Computed values

| formula | case | theory | remark | result |
|---|---|---|---|---|
| GeH3–SiH3 + H2O (aqueous Ge–Si cleavage assisted by H3PO4, SiGe cluster model) | direct mechanism with no adduct intermediate, 3 additional explicit waters, etchant concentration 1 mol/L | LC-ωPBE-D3(BJ)/SMD//B3LYP-D4 | this method missed its lab check | ΔGRC relative to isolated reactants (T = 25 °C) 25.7 kJ mol⁻¹; Gibbs free energy of the transition state (Ge–O formation, Ge–Si cleavage, 2 H transfers) relative to the separated reactants at 25 °C 198.1 kJ mol⁻¹; Gibbs free energy of the product complex relative to the separated reactants at 25 °C 28.1 kJ mol⁻¹ |
| acid hydrolysis of the Si–O bond in the SiO2 cluster model Si(OH)3-OSiH3 by aqueous H3O⁺ | 1 M etchant, 4 more waters treated explicitly, associative channel | ωB97M-V/SMD//B3LYP-D4 | this method missed its lab check; probably too high, as the hydronium must stay beside the bond | ΔGRC relative to isolated reactants (T = 25 °C) 26.9 kJ mol⁻¹; free energy of intermediate 1 (adduct) at 25 °C with respect to the separated reactants 61.8 kJ mol⁻¹; Gibbs free energy change from the separated reactants to the second intermediate, an adduct, at 25 °C 82.0 kJ mol⁻¹; Gibbs energy ΔG at 25 °C of the third TS referenced to the separated reactants (Si–O bond rupture accompanied by 2 hydrogen transfers) 83.1 kJ mol⁻¹; Gibbs free energy of the product complex relative to the separated reactants at 25 °C 43.5 kJ mol⁻¹ |
| Si-H scission by NH2O⁻ (aq., Si(OSiH3)2(SiH3)-H cluster for native Si oxide) | 1 M etchant, 3 more waters treated explicitly, associative channel | ωB97M-V/SMD//B3LYP-D4 | this method missed its lab check | ΔGRC relative to isolated reactants (T = 25 °C) 26.2 kJ mol⁻¹; ΔGIM relative to the sum of the isolated reactants (adduct intermediate, T = 25 °C) -22.3 kJ mol⁻¹; ΔG‡ of TS2 (Si–H scission with H transfer, 25 °C) measured from the separated reactants 29.6 kJ mol⁻¹; Gibbs free energy of the product complex relative to the separated reactants at 25 °C -102.3 kJ mol⁻¹ |
| attack of aqueous HF2⁻, accompanied by NH4⁺, that breaks the Ge–Ge bond of the Ge cluster model Ge(OH)3-GeH3 | 3 additional explicit water molecules, 1 M preassociated etchant, associative pathway | LC-ωPBE-D3(BJ)/SMD//B3LYP-D4 | this method missed its lab check | ΔGRC relative to isolated reactants (T = 25 °C) 31.5 kJ mol⁻¹; G(TS1) − G(separated reactants) for Ge–F bond formation with H transfer at 25 °C 48.5 kJ mol⁻¹; free energy of intermediate 1 (adduct) at 25 °C with respect to the separated reactants 32.9 kJ mol⁻¹; free energy of the Ge–Ge cleavage transition state TS2 at 25 °C relative to the reactants at infinite separation 163.0 kJ mol⁻¹; G(INT2) − G(separated reactants) at 25 °C (bond broken, new group on the center) 154.7 kJ mol⁻¹; G(TS3, H transfer) − G(isolated reactants) at 25 °C 158.7 kJ mol⁻¹ |
| the aqueous cleavage of the Si-O bond of SiH(CH3)2-OSiH3 (a cluster model of a silylated oxide or low-k film) by F⁻ | 3 further explicit waters, etchant at 1 mol/L, associative path | r2SCAN-D4/SMD//B3LYP-D4 | this method missed its lab check | ΔGRC relative to isolated reactants (T = 25 °C) 36.5 kJ mol⁻¹; G(TS1) − G(separated reactants) for Si–F formation at 25 °C 59.1 kJ mol⁻¹; ΔGIM relative to the sum of the isolated reactants (adduct intermediate, T = 25 °C) 56.3 kJ mol⁻¹; ΔG_TS2 relative to the free reactants (Si-O breaking, T = 25 °C) 64.2 kJ mol⁻¹; Gibbs free energy of the product complex relative to the separated reactants at 25 °C 51.2 kJ mol⁻¹ |
| breaking of the Si-O bond in a cluster model of SiO2, Si(OH)2F-OSi(OH)3, on reaction with H3PO4 in the aqueous phase | 1 M etchant, no further explicit water, associative path | ωB97M-V/C-PCM//B3LYP-D4 | this method missed its lab check | ΔGRC relative to isolated reactants (T = 25 °C) -4.2 kJ mol⁻¹; G(TS1) − G(separated reactants) for Si–O formation at 25 °C 21.9 kJ mol⁻¹; free energy of intermediate 1 (adduct) at 25 °C with respect to the separated reactants 15.1 kJ mol⁻¹; free energy of the hydrogen-transfer transition state TS2 with respect to the isolated reactants at 25 °C 55.9 kJ mol⁻¹; Gibbs free energy change from the separated reactants to the second intermediate, an adduct, at 25 °C 49.4 kJ mol⁻¹; Gibbs free energy of TS3 (Si-O bond cleavage) relative to the separated reactants at 25 °C 51.2 kJ mol⁻¹ |
| the aqueous cleavage of the Si-N bond of SiF3-NHSiH3 (a cluster model of silicon nitride) by acid hydrolysis with H3O⁺ | 6 further explicit waters, etchant at 1 mol/L, associative path | LC-ωPBE-D3(BJ)/SMD//B3LYP-D4 | this method missed its lab check | ΔGRC relative to isolated reactants (T = 25 °C) 32.4 kJ mol⁻¹; G(TS1) − G(separated reactants) for Si–O formation at 25 °C 39.4 kJ mol⁻¹; free energy of intermediate 1 (adduct) at 25 °C with respect to the separated reactants 20.5 kJ mol⁻¹; free energy of the hydrogen-transfer transition state TS2 with respect to the isolated reactants at 25 °C 23.2 kJ mol⁻¹; Gibbs free energy change from the separated reactants to the second intermediate, an adduct, at 25 °C 16.3 kJ mol⁻¹; G(TS3, H transfer) − G(isolated reactants) at 25 °C 18.2 kJ mol⁻¹ |
| Si-H scission by HF (aq., Si(SiH3)3-H cluster for Si) | microsolvated with 1 extra H2O, 1 mol·L⁻¹ etchant, adduct-free direct route | LC-ωPBE-D3(BJ)/SMD//B3LYP-D4 | this method missed its lab check | ΔGRC relative to isolated reactants (T = 25 °C) 23.1 kJ mol⁻¹; ΔG‡ vs. separated reactants (Si–F formation, Si–H cleavage, 2 H transfers, 25 °C) 162.8 kJ mol⁻¹; Gibbs free energy of the product complex relative to the separated reactants at 25 °C -18.4 kJ mol⁻¹ |
| the aqueous oxidation of the Ge-H bond of GeH3-H by peracetic acid with HF | 3 further explicit waters, etchant at 1 mol/L, its parts already together, one-step oxidation | ωB97M-V/C-PCM//B3LYP-D4 | this method missed its lab check | ΔGRC relative to isolated reactants (T = 25 °C) 28.1 kJ mol⁻¹; Gibbs free energy of the product complex relative to the separated reactants at 25 °C -353.2 kJ mol⁻¹ |
| aqueous etch step in which OH⁻ breaks the Si-O bond of the Sn-silicate cluster Si(OH)3-OSn(OH)3 | 1 M etchant, 3 more waters treated explicitly, associative channel | r2SCAN-D4/SMD//B3LYP-D4 | this method missed its lab check; includes the metal's uptake of water; the metal may hold too few waters; forms with a further bridge, which can be much lower, were left out | ΔGRC relative to isolated reactants (T = 25 °C) -109.1 kJ mol⁻¹; G(TS1) − G(separated reactants) for Si–O bond formation with H transfer at 25 °C -38.9 kJ mol⁻¹; ΔGIM relative to the sum of the isolated reactants (adduct intermediate, T = 25 °C) -58.8 kJ mol⁻¹; ΔG_TS2 relative to the free reactants (Si-O breaking, T = 25 °C) -51.7 kJ mol⁻¹; Gibbs free energy of the product complex relative to the separated reactants at 25 °C -97.5 kJ mol⁻¹ |
| aqueous cleavage of the Ge-O bond of GeH(GeH3)2-OH (a cluster model of germanium) by acid hydrolysis with H3O⁺ | 1 M etchant, 3 more waters treated explicitly, associative channel | ωB97M-V/SMD//B3LYP-D4 | this method missed its lab check | ΔGRC relative to isolated reactants (T = 25 °C) 15.9 kJ mol⁻¹; ΔGIM relative to the sum of the isolated reactants (adduct intermediate, T = 25 °C) 15.7 kJ mol⁻¹; Gibbs free energy of the product complex relative to the separated reactants at 25 °C 17.3 kJ mol⁻¹ |
| acid hydrolysis of the Sc–O bond in the Sc2O3 cluster model Sc(OH)2(H2O)-OSc(OH)2(H2O) by aqueous H3O⁺ | with 3 extra water molecules treated explicitly, 1 mol L⁻¹ etchant, via hydrolysis | PBE0-D3(BJ)/SMD//B3LYP-D4 | this method missed its lab check; includes the metal's uptake of water; the metal may hold too few waters; forms with a further bridge, which can be much lower, were left out | ΔGRC relative to isolated reactants (T = 25 °C) -102.2 kJ mol⁻¹; transition-state Gibbs energy with respect to the separated reactants (Sc–O scission, 25 °C) -61.3 kJ mol⁻¹; Gibbs free energy of the product complex relative to the separated reactants at 25 °C -76.1 kJ mol⁻¹ |
| cleavage of the Sn–O bond by aqueous OH⁻ in the Sn(OH)3-OSn(OH)3 cluster model of SnO2 | with 3 extra water molecules treated explicitly, 1 mol L⁻¹ etchant, via hydrolysis | PBE0-D3(BJ)/SMD//B3LYP-D4 | this method missed its lab check; includes the metal's uptake of water; the metal may hold too few waters; forms with a further bridge, which can be much lower, were left out | ΔGRC relative to isolated reactants (T = 25 °C) -128.5 kJ mol⁻¹; transition-state Gibbs energy with respect to the separated reactants (Sn–O scission, 25 °C) -85.8 kJ mol⁻¹; Gibbs free energy of the product complex relative to the separated reactants at 25 °C -89.9 kJ mol⁻¹ |
| cleavage of the Si–O bond by aqueous HF2⁻ in the Si(OSiH3)(OH)2-OSiH3 cluster model of SiO2 | 1 M etchant, 4 more waters treated explicitly, associative channel | ωB97M-V/C-PCM//B3LYP-D4 | this method missed its lab check | ΔGRC relative to isolated reactants (T = 25 °C) 13.1 kJ mol⁻¹; G(TS1) − G(separated reactants) for Si–F bond formation with H transfer at 25 °C 49.2 kJ mol⁻¹; free energy of intermediate 1 (adduct) at 25 °C with respect to the separated reactants 31.4 kJ mol⁻¹; free energy of the hydrogen-transfer transition state TS2 with respect to the isolated reactants at 25 °C 34.1 kJ mol⁻¹; Gibbs free energy change from the separated reactants to the second intermediate, an adduct, at 25 °C 32.3 kJ mol⁻¹; Gibbs free energy of TS3 (Si-O bond cleavage) relative to the separated reactants at 25 °C 37.0 kJ mol⁻¹ |
| breaking of the Ga-N bond in a cluster model of GaN, Ga(OH)F(H2O)-NHGa(OH)2(H2O), on reaction with HF in the aqueous phase | 3 extra explicit H2O, [etchant] = 1 M, incoming ligand coordinates to the metal first | LC-ωPBE-D3(BJ)/SMD//B3LYP-D4 | this method missed its lab check; includes the metal's uptake of water; the metal may hold too few waters; forms with a further bridge, which can be much lower, were left out | ΔGRC relative to isolated reactants (T = 25 °C) -9.5 kJ mol⁻¹; G(TS1) − G(separated reactants) for Ga–F formation at 25 °C 10.4 kJ mol⁻¹; Gibbs free energy of the intermediate (bond intact, new non-water ligand on the metal) relative to the separated reactants at 25 °C -18.1 kJ mol⁻¹; ΔG_TS2 relative to the free reactants (Ga-N breaking, T = 25 °C) 47.7 kJ mol⁻¹; Gibbs free energy of the product complex relative to the separated reactants at 25 °C -32.9 kJ mol⁻¹ |
| wet-etch step in which aqueous F⁻ breaks the Si-Ge bond of the SiGe cluster model SiH2(GeH3)-GeH3 | 1 additional explicit water molecule(s), etchant 1 mol/L, associative pathway | DLPNO-CCSD(T)/CBS//B3LYP-D4 plus ωB97M-V/SMD solvation | this method missed its lab check; with so few waters the separated reactants lie too high, so the etchant seems too reactive | ΔGRC relative to isolated reactants (T = 25 °C) 29.7 kJ mol⁻¹; G(TS1) − G(separated reactants) for Si–F formation at 25 °C 33.2 kJ mol⁻¹; free energy of intermediate 1 (adduct) at 25 °C with respect to the separated reactants 4.1 kJ mol⁻¹; G(INT2) − G(separated reactants) at 25 °C (bond broken, new group on the center) 22.8 kJ mol⁻¹; Gibbs free energy of intermediate 3 (bond cleaved, new group on the central atom) relative to the separated reactants at 25 °C 29.5 kJ mol⁻¹; free energy of the H-transfer transition state TS4 relative to the isolated reactants at 25 °C 47.8 kJ mol⁻¹ |
| cleavage of the Si–Ge bond by aqueous HF2⁻ in the Si(GeH3)(OH)2-GeH3 cluster model of SiGe | 1 additional explicit water molecule(s), etchant 1 mol/L, associative pathway | LC-ωPBE-D3(BJ)/SMD//B3LYP-D4 | this method missed its lab check; with so few waters the separated reactants lie too high, so the etchant seems too reactive | ΔGRC relative to isolated reactants (T = 25 °C) 12.0 kJ mol⁻¹; G(TS1) − G(separated reactants) for Si–F formation at 25 °C 53.5 kJ mol⁻¹; free energy of intermediate 1 (adduct) at 25 °C with respect to the separated reactants 33.9 kJ mol⁻¹; ΔG_TS2 relative to the free reactants (Si-Ge breaking, T = 25 °C) 64.2 kJ mol⁻¹; G(INT2) − G(separated reactants) at 25 °C (bond broken, new group on the center) 42.4 kJ mol⁻¹; Gibbs free energy of TS3 (2 H transfers) relative to the separated reactants at 25 °C 39.1 kJ mol⁻¹ |
| aqueous cleavage of the Si-O bond of Si(C(CH3)3)(OH)2-OSiH3 (a cluster model of a low-k film or a silane's monolayer) by water | associative reaction in pure water with 3 more waters included explicitly | ωB97M-V/C-PCM//B3LYP-D4 | this method missed its lab check | ΔGRC relative to isolated reactants (T = 25 °C) 10.7 kJ mol⁻¹; ΔGIM relative to the sum of the isolated reactants (adduct intermediate, T = 25 °C) 125.5 kJ mol⁻¹; Gibbs free energy of the product complex relative to the separated reactants at 25 °C 28.9 kJ mol⁻¹ |
| the aqueous cleavage of the Si-N bond of Si(NHSiH3)F2-NHSiH3 (a cluster model of silicon nitride) by two HF | 3 further explicit waters, etchant at 1 mol/L, its parts already together, associative path | r2SCAN-D4/SMD//B3LYP-D4 | this method missed its lab check | ΔGRC relative to isolated reactants (T = 25 °C) 24.5 kJ mol⁻¹; G(TS1) − G(separated reactants) for Si–F bond formation with H transfer at 25 °C 33.9 kJ mol⁻¹; free energy of intermediate 1 (adduct) at 25 °C with respect to the separated reactants 9.8 kJ mol⁻¹; Gibbs free energy change from the separated reactants to the second intermediate, an adduct, at 25 °C -6.9 kJ mol⁻¹; Gibbs free energy of the third intermediate (adduct) relative to the separated reactants at 25 °C 10.0 kJ mol⁻¹; ΔG for forming the fourth intermediate, an adduct, from the isolated reactants at 25 °C -46.0 kJ mol⁻¹ |
| the aqueous cleavage of the Si-O bond of Si(OH)3-OC(O)CH3 (a cluster model of deposited SiO2) by OH⁻ | 3 further explicit waters, etchant at 1 mol/L, associative path | LC-ωPBE-D3(BJ)/SMD//B3LYP-D4 | this method missed its lab check | ΔGRC relative to isolated reactants (T = 25 °C) -15.0 kJ mol⁻¹; free energy of activation from the separated reactants to the first transition state at 25 °C (Si–O bond formation with 2 hydrogen transfers) 36.2 kJ mol⁻¹; ΔGIM relative to the sum of the isolated reactants (adduct intermediate, T = 25 °C) -24.1 kJ mol⁻¹; ΔG_TS2 relative to the free reactants (Si-O breaking, T = 25 °C) -18.0 kJ mol⁻¹; Gibbs free energy of the product complex relative to the separated reactants at 25 °C -63.1 kJ mol⁻¹ |
| Si-Si bond cleavage in Si(SiH3)F2-SiH3 (a cluster model of silicon) by HF2⁻ in aqueous solution | 1 additional explicit water molecule(s), etchant 1 mol/L, associative pathway | DLPNO-CCSD(T)/CBS//B3LYP-D4 plus ωB97M-V/SMD solvation | this method missed its lab check; with so few waters the separated reactants lie too high, so the etchant seems too reactive | ΔGRC relative to isolated reactants (T = 25 °C) 33.6 kJ mol⁻¹; free energy of intermediate 1 (adduct) at 25 °C with respect to the separated reactants 2.3 kJ mol⁻¹; free energy of the Si–Si cleavage transition state TS2 at 25 °C relative to the reactants at infinite separation 57.9 kJ mol⁻¹; G(INT2) − G(separated reactants) at 25 °C (bond broken, new group on the center) 53.8 kJ mol⁻¹; Gibbs free energy of the product complex relative to the separated reactants at 25 °C -145.5 kJ mol⁻¹ |
| breaking by OH⁻ in the presence of N(CH3)4⁺, in water, of the Si-Si bond of a corner Si(OH)-Si on a ten-atom silicon cage capped with H (a (111)-face cluster model of silicon) | 3 extra explicit H2O, [preassociated etchant] = 1 M, direct route, no adduct | ωB97M-V/C-PCM//B3LYP-D4 | this method missed its lab check | ΔGRC relative to isolated reactants (T = 25 °C) -29.3 kJ mol⁻¹; Gibbs free energy of TS1 (Si–O formation, Si–Si cleavage and H transfer) relative to the separated reactants at 25 °C 34.4 kJ mol⁻¹; intermediate free energy referenced to the free reactants (bond broken, entering group bonded to the centre, 25 °C) -16.9 kJ mol⁻¹; free energy of the hydrogen-transfer transition state TS2 with respect to the isolated reactants at 25 °C 1.7 kJ mol⁻¹; Gibbs free energy of the product complex relative to the separated reactants at 25 °C -101.8 kJ mol⁻¹ |
| hydrolysis of the Nb–O bond in the Nb2O5 cluster model NbO(OH)2-ONbO(OH)2 by H2O in aqueous solution | hydrolyzed in pure water, 3 more waters included explicitly | ωB97M-V/SMD//B3LYP-D4 | this method missed its lab check; includes the metal's uptake of water; the metal may hold too few waters; forms with a further bridge, which can be much lower, were left out | ΔGRC relative to isolated reactants (T = 25 °C) -39.5 kJ mol⁻¹; transition-state Gibbs energy with respect to the separated reactants (Nb–O scission, 25 °C) 2.9 kJ mol⁻¹; Gibbs free energy of the product complex relative to the separated reactants at 25 °C -9.1 kJ mol⁻¹ |
| the aqueous cleavage of the Ge-Ge bond of GeH3-GeH3 (a cluster model of germanium) by water (helped by H3PO4) | 3 further explicit waters, etchant at 1 mol/L, direct path with no adduct | ωB97M-V/SMD//B3LYP-D4 | this method missed its lab check | ΔGRC relative to isolated reactants (T = 25 °C) 22.8 kJ mol⁻¹; Gibbs free energy of TS1 (Ge–O formation, Ge–Ge cleavage and H transfer) relative to the separated reactants at 25 °C 177.1 kJ mol⁻¹; intermediate free energy referenced to the free reactants (bond broken, entering group bonded to the centre, 25 °C) 173.4 kJ mol⁻¹; TS2 free energy vs. free reactants (2 H transfers, 25 °C) 174.9 kJ mol⁻¹; Gibbs free energy of the product complex relative to the separated reactants at 25 °C 39.5 kJ mol⁻¹ |
| aqueous cleavage of the Si-N bond of SiCl(OH)2-NHSiH3 (a cluster model of nitride with leftover Cl) by water (helped by NH3) | 1 M etchant, 3 more waters treated explicitly, associative channel | LC-ωPBE-D3(BJ)/SMD//B3LYP-D4 | this method missed its lab check | ΔGRC relative to isolated reactants (T = 25 °C) 13.0 kJ mol⁻¹; free energy of activation from the separated reactants to the first transition state at 25 °C (Si–O bond formation with 2 hydrogen transfers) 42.7 kJ mol⁻¹; free energy of intermediate 1 (adduct) at 25 °C with respect to the separated reactants 5.0 kJ mol⁻¹; free energy of the hydrogen-transfer transition state TS2 with respect to the isolated reactants at 25 °C 60.5 kJ mol⁻¹; Gibbs free energy change from the separated reactants to the second intermediate, an adduct, at 25 °C -5.4 kJ mol⁻¹; Gibbs free energy change from the isolated reactants to the third transition state (coupled Si-N cleavage and H transfer) at 25 °C 17.4 kJ mol⁻¹ |
| aqueous Si–Si hydrolysis of the silicon model cluster SiH(SiH3)2–SiH3 | direct reaction in pure water with 2 more waters included explicitly, no intermediate adduct | PBE0-D3(BJ)/SMD//B3LYP-D4 | this method missed its lab check | ΔGRC relative to isolated reactants (T = 25 °C) 23.0 kJ mol⁻¹; free energy of the activated complex relative to the isolated reactants, Si-O bond forming as the Si-Si bond breaks with H transfer, 25 °C 147.9 kJ mol⁻¹; Gibbs free energy of the product complex relative to the separated reactants at 25 °C -12.2 kJ mol⁻¹ |
| NH4⁺-assisted Si–Ge cleavage by aqueous HF2⁻ in the Si(GeH3)3-GeH3 model of SiGe | 3 extra explicit H2O, [preassociated etchant] = 1 M, direct route, no adduct | r2SCAN-D4/SMD//B3LYP-D4 | this method missed its lab check | ΔGRC relative to isolated reactants (T = 25 °C) 28.2 kJ mol⁻¹; Gibbs free energy of the first transition state (Si–F formation, Si–Ge cleavage and H transfer) relative to the separated reactants at 25 °C 114.4 kJ mol⁻¹; intermediate free energy referenced to the free reactants (bond broken, entering group bonded to the centre, 25 °C) 101.1 kJ mol⁻¹; free energy of the hydrogen-transfer transition state TS2 with respect to the isolated reactants at 25 °C 102.8 kJ mol⁻¹; Gibbs free energy of the product complex relative to the separated reactants at 25 °C 10.5 kJ mol⁻¹ |
| the aqueous oxidation of the Si-H bond of Si(OSiH3)(SiH3)2-H (a cluster model of silicon's native oxide) by H2O2 with F⁻ | 3 further explicit waters, etchant at 1 mol/L, its parts already together, multistep oxidation | LC-ωPBE-D3(BJ)/SMD//B3LYP-D4 | this method missed its lab check | ΔGRC relative to isolated reactants (T = 25 °C) 27.9 kJ mol⁻¹; free energy of activation from the separated reactants to the first transition state at 25 °C (Si–O bond formation with 2 hydrogen transfers) 55.7 kJ mol⁻¹; ΔGIM relative to the sum of the isolated reactants (adduct intermediate, T = 25 °C) 43.9 kJ mol⁻¹; Gibbs free energy of TS2 (H–O formation, Si–H and O–O cleavage, H transfer) relative to the separated reactants at 25 °C 120.0 kJ mol⁻¹; Gibbs free energy of the product complex relative to the separated reactants at 25 °C -417.1 kJ mol⁻¹ |
| attack of HF(aq) that breaks the Si–N bond of Si(OH)3-NH2 (a cluster representing silicon nitride) | 1 M etchant, 6 more waters treated explicitly, associative channel | PBE0-D3(BJ)/SMD//B3LYP-D4 | this method missed its lab check | ΔGRC relative to isolated reactants (T = 25 °C) -15.7 kJ mol⁻¹; G(TS1) − G(separated reactants) for Si–F formation at 25 °C 20.4 kJ mol⁻¹; ΔGIM relative to the sum of the isolated reactants (adduct intermediate, T = 25 °C) -38.2 kJ mol⁻¹; ΔG_TS2 (Si-N breaking + H transfer, T = 25 °C, relative to the free reactants) -17.5 kJ mol⁻¹; Gibbs free energy of the product complex relative to the separated reactants at 25 °C -51.3 kJ mol⁻¹ |
| reaction in which HF, acting with H3PO4, splits the Si–O bond of Si(OSiH3)(CH3)2–OSiH3 (a cluster model of a low-dielectric-constant organosilicate) in water | 3 additional explicit water molecules, 1 M preassociated etchant, associative pathway | PBE0-D3(BJ)/SMD//B3LYP-D4 | this method missed its lab check | ΔGRC relative to isolated reactants (T = 25 °C) 26.8 kJ mol⁻¹; G(TS1) − G(separated reactants) for Si–F bond formation with H transfer at 25 °C 88.3 kJ mol⁻¹; ΔGIM relative to the sum of the isolated reactants (adduct intermediate, T = 25 °C) 84.4 kJ mol⁻¹; Gibbs free energy of the product complex relative to the separated reactants at 25 °C 13.0 kJ mol⁻¹ |
| hydrolysis of the Si–Ge bond in the SiGe cluster model Si(GeH3)(OH)F-GeH3 by H2O in aqueous solution | associative reaction in pure water with 3 more waters included explicitly | LC-ωPBE-D3(BJ)/SMD//B3LYP-D4 | this method missed its lab check | ΔGRC relative to isolated reactants (T = 25 °C) 9.3 kJ mol⁻¹; free energy of activation from the separated reactants to the first transition state at 25 °C (Si–O bond formation with 2 hydrogen transfers) 57.2 kJ mol⁻¹; free energy of intermediate 1 (adduct) at 25 °C with respect to the separated reactants 58.4 kJ mol⁻¹; ΔG_TS2 relative to the free reactants (Si-Ge breaking, T = 25 °C) 84.4 kJ mol⁻¹; G(INT2) − G(separated reactants) at 25 °C (bond broken, new group on the center) 59.9 kJ mol⁻¹; Gibbs free energy of TS3 (2 H transfers) relative to the separated reactants at 25 °C 60.6 kJ mol⁻¹ |
| H3PO4-assisted hydrolysis of the Si–O bond in Si(CH3)2(OH)-OH (a low-k organosilicate cluster model) in aqueous solution | direct mechanism with no adduct intermediate, 3 additional explicit waters, etchant concentration 1 mol/L | PBE0-D3(BJ)/SMD//B3LYP-D4 | this method missed its lab check | ΔGRC relative to isolated reactants (T = 25 °C) 1.8 kJ mol⁻¹; transition-state Gibbs energy measured from the separated reactants, for formation of one Si-O bond, breaking of another and transfer of H, 25 °C 87.2 kJ mol⁻¹; Gibbs free energy of the product complex relative to the separated reactants at 25 °C 9.3 kJ mol⁻¹ |